First-principles data

| compound | symmetry | case | theory | remark | result | observed |
|---|---|---|---|---|---|---|
| ordered In0.375Ga0.625N | P3m1, #156 | neutral indium-on-gallium antisite defect (site 5 of 5), 48-atom supercell | HSE06@PBE | - | calculated widest gap in the density of states around E_F 1.256 eV; calculated highest occupied to lowest unoccupied eigenvalue gap 1.256 eV | - |
| NbP | I41md | Ta substituting for Nb, 1 in 18 | r²SCAN | - | a-axis length 3.340 Å; c-axis lattice parameter 11.44 Å; average nearest-neighbor distance at the 6-coordinate dopant site 2.539 Å; lattice volume change on a per-atom basis -0.077 % | - |
| Cu3P | P-3c1, #165 | neutral copper vacancy defect (next to 3 P), 24-atom host supercell, P-rich regime | RPBE | doubtful: it includes the strain energy of another functional's geometry | E_f 0.08 eV | - |
| TiAl | P-3m1, #164 | - | PET-OMat-S (machine-learned potential) | - | formation energy from the elements -0.15 eV atom⁻¹ | TiAl (δ): formation enthalpy -73.9 kJ/mol, or -0.383 eV/atom |
| Cu2AlGaS4 | I-4, #82 | neutral copper vacancy defect (site 2 of 2), 32-atom host supercell, chemical potentials taken from the elemental phases | r2SCAN+rVV10 | doubtful: it includes the strain energy of another functional's geometry | E_f 0.95 eV | - |
| L12 ThRh3 | - | neutral thorium self-interstitial, 32-atom supercell | PBEsol | - | density of states within about 0.4 eV of the Fermi energy 0.945 states/eV per atom | - |
| MgCdZn3Se5 | Imm2, #44 | neutral selenium vacancy defect (site 5 of 5), 30-atom host supercell, chemical potentials taken from the elemental phases | r²SCAN | - | E_f 3.68 eV | - |
| zinc-blende CdSe | F-43m | (110) surface, 12.9 Å film | PBE+D3(BJ) | doubtful: it includes the strain energy of another functional's geometry | γ_surf 0.46 J m⁻² | - |
| InAlS3 | Cm, #8 | freestanding sheet, number of layers: 3 | PBE+D3(BJ) | - | average nearest-neighbor distance 2.398 Å; geometric thickness (center to center of the outermost atoms) 23.76 Å; mean interlayer distance 8.930 Å | - |
| rutile HfO2 | P42/mnm | (001) surface, 8.1 Å film | PBE | - | IP 5.22 eV | - |
| Sn8Sb4BrCl3 | R-3m, #166 | - | MACE-MPA-0 (machine-learned potential) | - | stiffness matrix element C44 8.71 GPa; highest phonon frequency at q = 0 for the cell used in the calculation 110.8 cm⁻¹; ΔE_mix vs. R-3m Sn2SbCl and R-3m Sn2SbBr 1.090 meV atom⁻¹ | - |
| Sr2TiSnO6(100) | I4/m, #87 | 11.2 Å thick | PBE | - | electron affinity χ 3.76 eV | - |